Calculated properties

At the transition-state theory on r²SCAN+rVV10 (no better than guessing on published processes) level, the initial uptake of MoCl5 after the inhibitor 3-hexyne (100 Pa; a layer with a one-molecule gap in each cell wherever it stays) on adsorbate-free Mo(110) paired with beta-Si3N4(0001) having 6.0 OH and 6.0 NH per square nanometre (under 10 Pa of precursor) (remark: this method missed its lab check on sticking probabilities; first steps on ideal surfaces, not a film's selectivity; the limits are for a further step that takes 1 s or no time; the slab has a lower form; this approach missed its lab check on selectivity; uptake on Mo(110) may be too high; uptake on hydroxylated Si3N4 may be too high) shows a lower limit of log10 of the uptake rate on Mo(110) over that on hydroxylated Si3N4 at 250 °C of 0.0 and a log₁₀ of uptake rate on Mo(110) over hydroxylated Si3N4 (upper limit, 250 °C) of 4.8.